Ga2O3 with an amorphous structure, Ga atom (bonded to 5 O at 1.88 to 2.01 Å) (the 3rd highest in coupling of 3 such), quenched sample no. 3, free of defects | HSE06 on r2SCAN geometries (remark: such values missed their lab check; a learned potential made the glass) | quadrupole coupling C_Q of ⁷¹Ga -12.9 MHz
InGaZnO4 with an amorphous structure, Ga atom (bonded to 5 O; to 6 O without the defect; 3.74 Å from the defect) at interstitial H (charge -1; as H on metal; nearest metals Zn at 1.7 Å, Zn at 1.8 Å, In at 2.2 Å, Zn at 2.5 Å and In at 3.2 Å) | HSE06 on r2SCAN geometries (remark: such values missed their lab check; a learned potential made the glass; usually not the lowest form at this charge) | quadrupole coupling C_Q of ⁷¹Ga 16.2 MHz
non-crystalline In–Ga–Zn oxide with [In]:[Ga]:[Zn] = 1:4:1, Ga atom (bonded to 6 O; 3.43 Å from the defect) at interstitial H (charge -1; as a hydroxyl; nearest metals Ga at 2.4 Å, In at 2.4 Å, Ga at 2.6 Å, Ga at 2.7 Å and Ga at 3.3 Å) | HSE06 on r2SCAN geometries (remark: such values missed their lab check; a learned potential made the glass; metals trap two of the electrons, and in HSE06 such forms are almost never as stable as charge +1; includes a lasting rearrangement of the glass) | quadrupole coupling C_Q of ⁷¹Ga 14.5 MHz
non-crystalline In–Ga–Zn oxide with [In]:[Ga]:[Zn] = 4:2:3, Ga atom (bonded to 4 O at 1.84 to 1.89 Å), quenched sample no. 1, free of defects | r2SCAN (remark: such values missed their lab check; a learned potential made the glass) | quadrupole coupling C_Q of ⁷¹Ga -17.9 MHz | field-gradient asymmetry η 0.74
non-crystalline In–Ga–Zn oxide with [In]:[Ga]:[Zn] = 1:3:2, Ga atom (bonded to 4 O; 3.49 Å from the defect) at interstitial H (charge -1; as H on metal; nearest metals Zn at 1.7 Å, In at 1.8 Å, Ga at 2.8 Å, In at 3.2 Å and Zn at 3.2 Å) | LAK on r2SCAN geometries (remark: such values missed their lab check; a learned potential made the glass; the structure isn't a minimum in HSE06; usually not the lowest form at this charge) | quadrupole coupling C_Q of ⁷¹Ga 19.6 MHz
non-crystalline In–Ga–Zn oxide with [In]:[Ga]:[Zn] = 2:3:1, Ga atom (bonded to 4 O; 3.07 Å from the defect) at an O vacancy holding one H (charge -1; as H on metal; the missing O was bonded to 1 In and 2 Ga; nearest metals Ga at 1.6 Å, Ga at 2.2 Å, In at 2.5 Å, Ga at 2.7 Å and Ga at 3.5 Å) | LAK on r2SCAN geometries (remark: such values missed their lab check; a learned potential made the glass; it may ionize in a larger cell; metals trap two of the electrons, and in HSE06 such forms are almost never as stable as charge +1) | quadrupole coupling C_Q of ⁷¹Ga -26.0 MHz
amorphous ternary oxide containing gallium and zinc in a mole ratio of 5 to 1, Ga atom (bonded to 4 O; 3.73 Å from the defect) at an O vacancy (charge 0; the missing O was bonded to 3 Ga; nearest metals Ga at 1.5 Å, Ga at 1.9 Å, Ga at 2.5 Å, Ga at 3.1 Å and Ga at 3.5 Å) | HSE06 on r2SCAN geometries (remark: such values missed their lab check; a learned potential made the glass) | quadrupole coupling C_Q of ⁷¹Ga -4.7 MHz
amorphous In-Ga-Zn oxide (In:Ga:Zn = 1:2:1), Ga atom (bonded to 4 O; 3.34 Å from the defect) at interstitial H (charge -1; as a hydroxyl; nearest metals Ga at 2.4 Å, In at 2.5 Å, Ga at 3.0 Å, In at 3.3 Å and Ga at 3.3 Å) | r2SCAN (remark: such values missed their lab check; a learned potential made the glass; metals trap two of the electrons, and in HSE06 such forms are almost never as stable as charge +1; includes a lasting rearrangement of the glass) | quadrupole coupling C_Q of ⁷¹Ga 14.5 MHz | field-gradient asymmetry η 0.44
non-crystalline In–Ga–Zn oxide with [In]:[Ga]:[Zn] = 2:2:1, Ga atom (bonded to 4 O at 1.83 to 1.86 Å), quenched sample no. 2, free of defects | HSE06 on r2SCAN geometries (remark: such values missed their lab check; a learned potential made the glass; the sign means little, as η is near 1) | quadrupole coupling C_Q of ⁷¹Ga 14.2 MHz
non-crystalline In–Ga–Zn oxide with [In]:[Ga]:[Zn] = 4:1:1, Ga atom (bonded to 4 O; 2.45 Å from the defect) at interstitial H (charge -1; as a hydroxyl; nearest metals Zn at 2.3 Å, Ga at 2.5 Å, In at 2.5 Å, Zn at 2.7 Å and Ga at 2.8 Å) | LAK on r2SCAN geometries (remark: such values missed their lab check; a learned potential made the glass; it may ionize in a larger cell; metals trap two of the electrons, and in HSE06 such forms are almost never as stable as charge +1; the sign means little, as η is near 1) | quadrupole coupling C_Q of ⁷¹Ga -14.1 MHz
non-crystalline In–Ga–Zn oxide with [In]:[Ga]:[Zn] = 1:3:6, Ga atom (bonded to 4 O; 3.73 Å from the defect) at an O vacancy holding two H (charge 0; as two H on metals; the missing O was bonded to 1 Ga and 3 Zn; nearest metals Zn at 2.0 Å, Zn at 2.1 Å, Ga at 2.6 Å, Zn at 2.8 Å and Zn at 3.3 Å) | r2SCAN (remark: such values missed their lab check; a learned potential made the glass) | quadrupole coupling C_Q of ⁷¹Ga 8.8 MHz | field-gradient asymmetry η 0.27
amorphous ternary oxide containing indium and gallium in a mole ratio of 1 to 5, Ga atom (neighbours O at 1.82, 1.83, 1.85 and 1.92 Å; nearest metal Ga at 2.80 Å; 2.62 Å from the defect) at interstitial H (charge +1; as a hydroxyl; nearest metals Ga at 2.4 Å, Ga at 2.6 Å, In at 2.7 Å, Ga at 2.9 Å and Ga at 3.6 Å) | r2SCAN (remark: such values missed their lab check; a learned potential made the glass) | quadrupole coupling C_Q of ⁷¹Ga 20.1 MHz | field-gradient asymmetry η 0.42